First-principles data

Calculations on the point defect Mo_V in tetragonal Na3VO4 (I-42m, No. 121) (substitution level 1/4) with PBE (remark: doubtful: it includes the strain energy of another functional's geometry) yield a substitution energy of 2.57 eV. Calculations on the point defect Bi_Hf in tetragonal HfZrGeTiO8 (I-4, No. 82) (substitution level 1/4) with PBE (remark: doubtful: it includes the strain energy of another functional's geometry) yield a substitution energy of 8.24 eV. With LDA, we obtain for the point defect Si_In in WZ InP (substitution level 1/18) (remark: doubtful) a substitution energy of 0.80 eV. Calculations on the point defect B_Al (site 3 of 3) in trigonal CoAg2Al3 (P3m1, No. 156) (substitution level 1/12) with PBE yield a substitution energy of 1.52 eV. Calculations on Al substituting for Zn in zinc-blende ZnSe (F-43m) (1 in 16) with LDA (remark: doubtful: it includes the strain energy of another functional's geometry) yield a substitution energy of 0.99 eV. With PBE, we obtain for Br substituting for S in 1T-HfS2 (P-3m1) (under -3% of biaxial strain in the (0001) plane, 1 in 18) (remark: doubtful: it includes the strain energy of another functional's geometry) a substitution energy of 0.21 eV. Calculations on the point defect Si_In in rhombohedral ScInGa2O6 (R3, No. 146) (substitution level 1/4) with optB88-vdW (remark: doubtful: it includes the strain energy of another functional's geometry) yield a substitution energy of -0.47 eV. With r2SCAN, we obtain for the point defect As_Si (site 4 of 4) in monoclinic Ni3IrSi4 (Pm, No. 6) (substitution level 1/16) (remark: doubtful: it includes the strain energy of another functional's geometry) a substitution energy of 0.70 eV.